Simulation summary

With RPBE, we obtain for Sb_Al in B2 NiAl (remark: not checked against measurements) a relaxation volume of 8.5 Å³, a slope of the formation energy with tensile biaxial strain in the (001) plane of -55 meV/% and a slope of the formation energy with tensile strain under uniaxial stress along [100] of -17 meV/%.
Calculations on W_Ga in cubic GaP (ground-state structure at each charge state q) with DFT-HSE06 (remark: not checked against measurements) yield a relaxation volume (charge +1, Fermi level at the valence band top) of 4.5 Å³, a relaxation volume (charge +1, Fermi level at the conduction band bottom) of 1.3 Å³, a slope of the formation energy with tensile biaxial strain in the (001) plane (charge +1, Fermi level at the valence band top) of -28 meV/% and a slope of the formation energy with tensile strain under uniaxial stress along [110] (charge +1, Fermi level at the valence band top) of -14 meV/%.
With DFT-HSE06, we obtain for Si_i in zinc-blende SiGe (ordered alloy, lowest-energy configuration for each charge state) (remark: not checked against measurements) a relaxation volume (charge +2, Fermi level at the valence band top) of 16.3 Å³, a relaxation volume (charge +2, Fermi level at the conduction band bottom) of 10.7 Å³, a slope of the formation energy with tensile biaxial strain in the (001) plane (charge +2, Fermi level at the valence band top) of -112 meV/% and a slope of the formation energy with tensile strain under uniaxial stress along [110] (charge +2, Fermi level at the valence band top) of -54 meV/%.
Calculations on Al_Cu in trigonal Cu2Al3 (P-3m1) with DFT-r2SCAN yield a relaxation volume (135-site supercell) of 9.0 Å³.
With DFT-r2SCAN, we obtain for Ag_i in m-HfO2 (ground-state structure at each charge state q) (remark: not checked against measurements) a relaxation volume (charge +2, Fermi level at the valence band top) of 11.8 Å³ and a relaxation volume (charge +2, Fermi level at the conduction band bottom) of 13.5 Å³.
Calculations on the Y_Al–V_Al complex in wurtzite AlN (at the lowest point of the migration energy curve) with DFT-r2SCAN (remark: a rival form or path lies close; not checked against measurements) yield a relaxation volume (charge -3, Fermi level at the valence band top) of 17.0 Å³ and a relaxation volume (charge -3, Fermi level at the conduction band bottom) of -3.3 Å³.
With RPBE, we obtain for Pd_Ti in C54 TiSi2 (Fddd) (remark: not checked against measurements) a relaxation volume of -0.1 Å³, a slope of the formation energy with tensile biaxial strain in the (001) plane of 6 meV/% and a slope of the formation energy with tensile strain under uniaxial stress along [100] of 25 meV/%.
With DFT-HSE06, we obtain for Sc_In in bixbyite In2O3 (Ia-3) (ground-state structure at each charge state q) (remark: not checked against measurements) a relaxation volume (charge 0) of -2.7 Å³, a slope of the formation energy with tensile biaxial strain in the (001) plane (charge 0, minimum over orientations) of 26 meV/%, a slope of the formation energy with tensile biaxial strain in the (001) plane (charge 0, maximum over orientations) of 33 meV/%, a slope of the formation energy with tensile strain under uniaxial stress along [110] (charge 0, minimum over orientations) of 9 meV/% and a slope of the formation energy with tensile strain under uniaxial stress along [110] (charge 0, maximum over orientations) of 12 meV/%.
With r2SCAN (VASP), we obtain for As on In's site at the coherent twin boundary on (111) in InP (F-43m) (a rotation twin, charge 0) a relaxation volume (far from the fault) of -0.4 Å³.
Calculations on Pd_Si in 4H-SiC (P63mc) (ground-state structure at each charge state q) with DFT-r2SCAN (remark: not checked against measurements) yield a relaxation volume (charge 0) of 6.5 Å³, a slope of the formation energy with tensile biaxial strain in the (001) plane (charge 0) of -133 meV/%, a slope of the formation energy with tensile strain under uniaxial stress along [100] (charge 0, minimum over orientations) of -64 meV/% and a slope of the formation energy with tensile strain under uniaxial stress along [100] (charge 0, maximum over orientations) of -31 meV/%.
With DFT-HSE06, we obtain for Y_Ge in α-Ge (ground-state structure at each charge state q) a relaxation volume (charge -1, Fermi level at the valence band top) of 10.9 Å³, a relaxation volume (charge -1, Fermi level at the conduction band bottom) of 2.8 Å³, a slope of the formation energy with tensile biaxial strain in the (001) plane (charge -1, Fermi level at the valence band top) of -64 meV/%, a slope of the formation energy with tensile strain under uniaxial stress along [110] (charge -1, Fermi level at the valence band top, minimum over orientations) of -57 meV/% and a slope of the formation energy with tensile strain under uniaxial stress along [110] (charge -1, Fermi level at the valence band top, maximum over orientations) of -6 meV/%.
With DFT-r2SCAN, we obtain for Si_Hf in orthorhombic HfSi2 (Cmcm) a relaxation volume (108-site supercell) of 2.4 Å³ and a Bader charge of the antisite Si atom of 0.04 e.